First-principles data

Compound  System  Method  Remark  Result
I_Ru defect 4.4 Å below the Ru(10-11) surface  -  r²SCAN+rVV10 on rescaled rev-vdW-DF2 geometries  the same calculation in rev-vdW-DF2 missed its lab check on pure metals  E_sub (I from HI(g) − ½H2(g), Ru to Ru(s)) 3.79 eV
cyclo[CCH2CH2CHCHCH2CHCH] adsorbed on Rh(100)  -  rev-vdW-DF2  this method missed its lab check  formation energy relative to CH4(g) and H2(g) 5.91 eV
indium gallium oxide (amorphous, 1 In per 2 Ga)  O atom (bonded to 1 In and 2 Ga; 2.83 Å from the defect) at interstitial H (charge +1; as a hydroxyl; nearest metals Ga at 2.4 Å, In at 2.6 Å, In at 2.7 Å, In at 2.9 Å and Ga at 3.1 Å)  DFT (r2SCAN)  such values missed their lab check; a learned potential made the glass; the sign means little, as η is near 1  electric quadrupole coupling constant C_Q of the O-17 nucleus -4.53 MHz; quadrupole asymmetry parameter η 0.97
GaAs  interstitial lithium next to a carbon dopant on an arsenic site, 0 charge state, C_3v configuration  HSE06 at r²SCAN's lattice  -  Li-C bond distance at the defect in the 64-site cell with one k-point 2.260 Å; ⟨d(C–Ga)⟩ (defect C, 4 neighbors, 64-site cell, 1 k-point) 2.091 Å